Computed values

compound & symmetry & system & functional & remark & net magnetic moment μ [μB/atom] \\
\hline
HgMnSe$_2$ & R3m & - & optB88-vdW & not the ground state & 1.2 \\
TiRhNi$_2$ & I4/mmm & constrained to the TiRhCu$_2$ lattice & LDA & - & 0.2 \\
CaMnSe$_2$O$_8$ & C2/m & - & SCAN+rVV10 & - & 0.4 \\
Ti$_2$MoNi & Fm$\bar{3}$m & constrained to the Ti$_2$MoAl lattice & HSE06 & - & 0.0 \\